Compound  Case  Theory  Remark  Result
initially clean Al(110) surface with O at a coverage of 2.2 × 10¹⁴ cm⁻²  recoil ejection of AlO from the surface, whole-group outward normal kick of AlO (shared ligands counted), surface bonds 6 Al-Al + 1 Al-O + 2 O-Al, Al depth 1.29 Å below the highest atom, 0.90 nm² cell at 0 K  PBEsol on r2SCAN geometries  the same calculation in r2SCAN missed its lab check on differences between elements' cohesive energies  E$_{removal}$ (neutral AlO to infinite separation, unrelaxed) 7.36 eV
(001) face of monoclinic HfO$_2$, reconstructed while bare and then modified by replacing O with 2 Cl at 0.9 per nm²  recoil ejection of Cl from the surface, outward normal impulse on an outermost chlorine atom bound to 1 surface hafnium atom, 1.06 nm² simulation cell at 0 K  RPBE on r2SCAN geometries  not checked against measurements  rigid dissociation energy for loss of neutral Cl (no atoms relaxed) 5.17 eV
initially bare Mo(110), then modified (added F: 4.8 per nm²)  recoil ejection of F from the surface, kick along the outward normal to the F atom, which has 3 F-Mo bonds to the surface and is outermost, 0.84 nm² cell at 0 K  PBEsol on r2SCAN geometries  the same calculation in r2SCAN missed its lab check on differences between elements' cohesive energies  rigid dissociation energy for loss of neutral F (no atoms relaxed) 5.59 eV
initially bare Si(100), with buckled dimers (p(2×2)), then modified (added HBr: 3.4 per nm²)  recoil ejection of SiBr from the surface, kick along the outward normal to the group SiBr as a whole, which has 3 Si-Si bonds to the surface and whose Si lies 2.07 Å below the highest atom, 1.18 nm² cell at 0 K  PBEsol on r2SCAN geometries  the same calculation in r2SCAN missed its lab check on differences between elements' cohesive energies  E$_{removal}$ (neutral SiBr to infinite separation, unrelaxed) 6.41 eV
fluorinated α-Al2O3(0001), with 15.3 bridging F per nm²  recoil ejection of O from the surface, kick 25° from the outward normal at a random open azimuth to the O atom, which has 4 O-Al bonds to the surface and lies 2.07 Å below the highest atom, 1.37 nm² cell at 0 K  r2SCAN+rVV10 on r2SCAN geometries  not checked against measurements  rigid dissociation energy for loss of neutral O (no atoms relaxed) 10.53 eV
bare p(2×2) buckled-dimer (100) surface of germanium modified by adding 3.1 chlorine atoms per square nanometer  recoil ejection of Cl from the surface, outward normal impulse on an outermost chlorine atom bound to 1 surface germanium atom, 1.28 nm² simulation cell at 0 K  HSE06 on r2SCAN geometries  the same calculation in r2SCAN missed its lab check on differences between elements' cohesive energies  rigid dissociation energy for loss of neutral Cl (no atoms relaxed) 3.58 eV